Calculated properties

Within r²SCAN+rVV10, a vacuum-separated ZrO₂ (111) slab containing 5 cation planes and constructed from the non-centrosymmetric orthorhombic structure (space group Pca2_1) (P ∥ c, 2 H₂O(ads) per face, 46 Å² cell) (remark: not checked against measurements; includes the effect of the field from its faces' net charge; it may have no barrier to the lower form; only metastable) is found to have a half the slab's total excess 2D stress along the 7.17 Å lattice vector (tensile positive) of 0.05 N/m and an absolute off-diagonal in-plane component of the excess stress tensor per face, with one axis along the 7.17 Å cell edge of 0.62 N/m.